First-principles data

formula, symmetry, case, theory, remark, result
NiAl, Pm-3m, "V on Ni's site, rich limits set by the pure elements or spontaneous vacancies, ignoring other compounds", PBEsol on r²SCAN geometries, not checked against measurements, "V impurity formation energy in the Ni-rich limit, referenced to bulk V 1.88 eV; V impurity formation energy in the Al-rich limit, referenced to bulk V 0.76 eV"
O adatom on Mo(321) precovered with 2.7 CH2CHCH2 per nm², -, slab cell with a surface area of 1.11 nm², optB88-vdW//rev-vdW-DF2, the same calculation in rev-vdW-DF2 missed its lab check on clean surfaces, ΔE_form (ref. H2O(g) and H2(g)) -1.84 eV; coverage-induced change in adsorption energy from the clean surface (positive if weaker) 0.05 eV
Si3H8(a) → SiH3SiH2SiH2(a) + H(a) on Si-terminated t-WSi2(112) predosed to a coverage of 8.0 Cl atoms/nm², -, slab cell with a surface area of 1.24 nm², optB88-vdW//rev-vdW-DF2, "the same calculation in rev-vdW-DF2 missed its lab check on clean surfaces' barriers; the layer has a lower arrangement that the search missed; the surface itself rearranges; counts from the reactant's rearranged layer; the top may be too high, as its layer is in a higher form than the reactant's; may include a further rebuilding of the surface; any barrier to entering the layer is left out", energy of the activated complex relative to the reactant in the gas phase 0.31 eV
trigonal tungsten hemicarbide, P-31m, "Pt dopant on a C site, energetically preferred site among the inequivalent ones", PBEsol on r²SCAN geometries, not checked against measurements, "Pt impurity formation energy, referenced to bulk Pt and diamond 4.98 eV"